Simulation summary

formula	space group	system	functional	remark	elastic-constant Debye temperature TD [K]	observed
Mg4ZnSe5	I4/m, no. 87	-	PBE+D3(BJ)	-	390.6	-
Mn3SnAs	R-3m, no. 166	-	MACE-MPA-0 (machine-learned potential)	not the ground state; doubtful: it relaxed to a cell whose proportions differ from the given one's by over 8%	295.2	-
Mg4S2SeTe	P3m1, no. 156	-	PBE	-	267.0	-
Co	Fm-3m	-	PBE	-	512.0	Debye temperature 410 K (cubic)
InAs	Immm, no. 71	-	PBE+D4	-	237.1	InAs (cubic, F-43m): Debye temperature 248 K (300 K)
ZnSiN2	R3m, no. 160	-	PBE+D3(BJ)	-	667.9	-
WCo2Al	P4/mmm, no. 123	-	PBE	-	506.1	-
normal spinel Mg2SnO4	-	-	PET-OMat-S (machine-learned potential)	-	603.7	-
SiC	I212121, no. 24	-	PBEsol	-	921.0	SiC (phase not stated): Debye temperature 1200 K (298 K)
rock-salt ZrAs	-	-	PET-OMat-S (machine-learned potential)	-	312.2	-
Mg3SeTe2	I-4m2, no. 119	-	LDA	-	203.5	-
OsTeSe	Pmn21, no. 31	using the FeTeSe cell parameters	PBEsol	-	354.4	-
LuInGa2O6	P-3m1, no. 164	-	r²SCAN	-	490.8	-
Be5S4Se	I-4m2, no. 119	-	LDA	-	661.1	-
NaGe2	P-3m1, no. 164	-	PBEsol	-	240.0	-
SbAlPAs	Pmm2, no. 25	-	PBEsol	-	292.2	-
YCd2InO5	P63/mmc, no. 194	-	PBEsol	-	316.8	-
zinc-blende ScN	-	-	MACE-MPA-0 (machine-learned potential)	-	479.0	ScN (Fm-3m): Debye temperature 721 K
AgAl	R-3m, no. 166	-	PBEsol	-	261.2	-
In2Te5	I4/m	-	PBEsol	-	160.4	-
Sn2GeSi3N8	Pm	-	SevenNet-0 (machine-learned potential)	-	515.8	-
FeZnSSe	Cm, no. 8	-	MACE-MPA-0 (machine-learned potential)	doubtful	243.1	-
ScAlO3	C2/m	-	PBEsol	-	695.0	-
In2GaP2As	P3m1, no. 156	-	r²SCAN	-	317.2	-
Ga5P2As2Sb	Imm2, no. 44	-	SevenNet-l3i5+D3(BJ) (machine-learned potential)	-	286.8	-
TaW7	Cmmm, no. 65	-	PBEsol	-	361.3	-
Ga2AlN3	I-4m2, no. 119	-	PBEsol	-	682.3	-
OsFe2Pt	P4/mmm, no. 123	-	SevenNet-l3i5 (machine-learned potential)	doubtful: it relaxed to a cell whose proportions differ from the given one's by over 8%	218.4	-
In5GaN6	Pmm2, no. 25	-	MACE-MPA-0 (machine-learned potential)	-	376.8	-
CuZnS2	P-4m2, no. 115	-	PBEsol	-	293.6	-
In5P3As2	Imm2, no. 44	-	PET-OMAD-S+D3(BJ) (machine-learned potential)	-	262.9	-
Pt	Fm-3m	-	PBEsol	-	238.8	Debye temperature 229 K